Simulation summary

Task: estimate the PBEsol (partly with r²SCAN force constants) + T-matrix and Boltzmann transport result for Li(i) in B1 MgO (q = +1, n_def = 1 × 10²⁰ cm⁻³, no scattering by free carriers) (remark: the same calculation in r2SCAN missed its lab check on dopants that give free carriers; the defect's scattering is probably a little low).
Answer: lattice thermal conductivity at room temperature with defect scattering from force-constant changes only (defect mass neglected) 42.0 W/m-K

Task: estimate the transition-state theory on optB88-vdW//r²SCAN+rVV10 result for pinacolborane adsorbed on amorphous SiO2 with 4.1 OH per 100 Å² of surface (1.45 nm² periodic slab, gas held at 10 Pa) (remark: not checked against measurements; one patch of a glass that a learned potential made; the slab has a lower form).
Answer: base-10 logarithm of the equilibrium fractional coverage of the intact adsorbate at 250 °C, without reactions -2.3

Task: estimate the B2GP-PLYP-D3(BJ)//ωB97X-D3(BJ) result for gaseous Ge(NCO)4 (name: tetrakis(isocyanato)germane) (remark: not checked against measurements).
Answer: ionization energy without geometry relaxation 11.40 eV, adiabatic ionisation energy 10.90 eV, adiabatic electron affinity (AEA) 1.64 eV and anion VDE 3.80 eV

Task: estimate the GGA-PBEsol result for polar orthorhombic (Pca21) Hf0.5Zr0.5O2 with Ti on 6.25% of the cation sites ((001) film at -3% biaxial strain, one quasi-random Hf15Zr15Ti2O64 cell, single domain, axis 1 the long one and 3 along the polarization as counted from fluorite) (remark: not checked against measurements).
Answer: stiffness coefficient C11 470 GPa, stiffness coefficient C22 388 GPa, stiffness coefficient C33 415 GPa, stiffness coefficient C23 161 GPa, stiffness coefficient C13 148 GPa and stiffness coefficient C12 216 GPa

Task: estimate the rev-vdW-DF2 result for the (211) surface of Mo3Si (Pm-3n) (outer planes as cut: Mo2/Mo2Si2/Mo2/Mo2 at depths of 0.0/0.5/1.0/2.0 Å) (remark: not checked against measurements).
Answer: work function 4.51 eV

Task: estimate the PBE0-D3(BJ)/SMD//B3LYP-D4 result for the aqueous cleavage of the Si-Ge bond of SiH2(GeH3)-GeH3 (a cluster model of SiGe) by NH3 (3 further explicit waters, etchant at 1 mol/L, direct path with no adduct) (remark: this method missed its lab check; the change with temperature is unreliable; ωB97M-V's barriers for Ge and SiGe are far above those from measured etch rates).
Answer: log10 of the Eyring rate constant per bond (s⁻¹) at 80 °C and 1 M etchant -6.6

Q: What does transition-state theory on rev-vdW-DF2//r²SCAN+rVV10 give for the reaction Ru(PhEt)(Et-chd·H)* + H2 → RuH(PhEt)(Et-chd·H)* + H* (with that H on an atom that held the fragment) on a-Al2O3 (OH coverage 7.2 nm⁻²) after O-H(surf) + Ru(PhEt)(Et-chd)(g) → O-Ru(PhEt)(Et-chd·H)(surf) (1.11 nm² periodic slab, gas held at 10 Pa) (remark: not checked against measurements; a by-product's leaving isn't counted; a lower path may exist; a product has no bond to the surface, and might desorb; one patch of a glass that a learned potential made; other bonds change too; the adsorbed and transition states count from slightly different forms of the surface; the product can fall back, so it assumes a further step that takes 1 s; the reference surface relaxed to a lower form; the slab has a lower form; the surface rearranged as it relaxed; with estimated vibrations)?
A: The log10 of the net turnover frequency in s⁻¹ at 150 °C, neglecting competing reactions is -6.1, the log10 of the net turnover frequency in s⁻¹ at 250 °C, neglecting competing reactions is -4.2, the log10 of the net turnover frequency in s⁻¹ at 350 °C, neglecting competing reactions is -2.9 and the log10 of the net turnover frequency in s⁻¹ at 450 °C, neglecting competing reactions is -2.7.

Q: What does r²SCAN give for a Ga atom (neighbours O at 1.83, 1.88 and 1.90 Å; H at 1.84 Å; nearest metal Ga at 2.75 Å; 1.64 Å from the defect) at an O vacancy holding one H (charge 0; as H on metal; the missing O was bonded to 3 Ga; nearest metals Ga at 1.6 Å, Ga at 1.9 Å, Ga at 2.1 Å, Ga at 3.6 Å and Ga at 3.6 Å) in gallium zinc oxide (amorphous, 2 Ga per 1 Zn) (remark: not checked against measurements; a learned potential made the glass; this method's Ga and In couplings were 30 to 70% too small in two measured radicals; the isotropic part lacks core polarization; this form is never the stable one in HSE06)?
A: The isotropic average Tr(A)/3 of the ⁶⁹Ga hyperfine tensor is 1008 MHz, the ⁶⁹Ga hyperfine tensor eigenvalue closest to zero is 968 MHz, the ⁶⁹Ga hyperfine tensor eigenvalue of second-largest magnitude is 972 MHz and the largest-magnitude principal component of the gallium-69 hyperfine interaction is 1085 MHz.

Task: estimate the ωB97M-V//r²SCAN+rVV10 result for the reaction SiH3CH3(g) → SiH3* + CH3* (dissociative adsorption) at the two atoms of one dimer (bare Ge and bare Ge) on hydrogen-passivated (2×1) reconstruction of the silicon (001) surface, outside the reaction site (slab model with a 2.36 nm² lateral cell) (remark: not checked against measurements).
Answer: reactant adsorption energy (negative if bound) -0.57 eV and overall reaction energy, from the separated reactants to the product -1.85 eV

Q: What does r²SCAN with HSE06 band edges give for Ta on Ti's site in Pb2ZrTiO6 (R3m) (in the growth that favours it most, with chemical potentials relative to the elements of -5.25 eV for Ta and -5.26 eV for Ti) (remark: not checked against measurements)?
A: The E_f(q = +1, E_F = E_VBM) is -2.31 eV and the defect formation enthalpy with the Fermi energy at midgap is -0.37 eV.

Q: What does PBE0-D3(BJ)//ωB97X-D3(BJ) give for dissociative electron attachment to gas-phase ReO(OH) yielding O⁻ and Re(OH) (remark: not checked against measurements)?
A: The thermochemical onset at 0 K is 5.28 eV.

Q: What does DD-r²SCAN give for P(Hf) in monoclinic HfO2 (overall spin moment 0 μB when the defect charge is +1, 1 μB when it is 0, metastable arrangement when it is +1) (remark: one charge is never the lowest (negative U); the carrier changes its orbital on the way; one vibration describes it poorly; from an extrapolated curve; such barriers missed their lab check, and real ones can be far lower)?
A: The classical thermal barrier for electron capture from the 1D configuration-coordinate model, starting charge state +1 is 0.13 eV and the activation barrier for capture of an electron at charge +1, Marcus model is 0.01 eV.

Task: estimate the LAK on r²SCAN geometries result for an O atom (bonded to 2 In and 1 Ga; 2.41 Å from the defect) at interstitial H (charge -1; as a hydroxyl; nearest metals In at 2.6 Å, In at 2.7 Å, In at 2.8 Å, In at 2.9 Å and In at 3.1 Å) in indium gallium oxide (amorphous, 3 In per 1 Ga) (remark: such values missed their lab check; a learned potential made the glass; it may ionize in a larger cell; metals trap two of the electrons, and in HSE06 such forms are almost never as stable as charge +1).
Answer: C_Q(¹⁷O) 4.81 MHz

Task: estimate the r²SCAN result for an In atom (with a share of the trapped electrons; neighbours O at 2.17, 2.24, 2.39 and 2.42 Å; nearest metal In at 3.04 Å; 3.83 Å from the defect) at interstitial H (charge -1; as a hydroxyl; nearest metals Ga at 2.4 Å, In at 2.6 Å, In at 2.7 Å, In at 2.8 Å and In at 3.2 Å) in amorphous In-Ga-Zn oxide (In:Ga:Zn = 4:1:1) (remark: a learned potential made the glass; metals trap two of the electrons, and in HSE06 such forms are almost never as stable as charge +1; includes a lasting rearrangement of the glass).
Answer: change in s-orbital occupation in the atomic sphere relative to the same atom in the defect-free structure 0.17

Q: What does r²SCAN-D4/SMD//B3LYP-D4 with no outer waters give for the aqueous conversion of [Co(CH3O3S)(H2O)5]⁺ (octahedral, quartet, ligand bound by 1 sulfuryl O) to [Co(CH3O3S)(H2O)4]⁺ (octahedral, quartet, ligand bound by 2 sulfuryl O) (balanced by liquid water; ligand, in any protonation state: methanesulfonate) (remark: not checked against measurements)?
A: The standard Gibbs energy change (ΔG°, 25 °C) is 17.4 kJ/mol.

Task: estimate the rev-vdW-DF2 result for Rh(CO)3 adsorbed on Rh(111) precovered with 4.0 O per nm² (1.01 nm² cell) (remark: this method missed its lab check on clean surfaces; the layer rearranges into a higher form than its reference, and a lower one may exist; the search may have missed a lower arrangement of the layer).
Answer: formation energy relative to Rh(s), CH4(g), H2O(g) and H2(g) 3.90 eV and ΔΔE_ads vs. clean surface (positive = weaker binding) 0.53 eV